V_Si near the SiO₂/4H-SiC(11̄00) interface, in 4H-SiC, 3.7 Å from interface 1, site coordinated by 4 C | DFT (r2SCAN) (remark: one site in one model; a metastable level in HSE06; the defect moves or rebonds away from this site; the same calculation in HSE06 missed its lab check) | transition level above valence band of 4H-SiC (+1/-1) 1.37 eV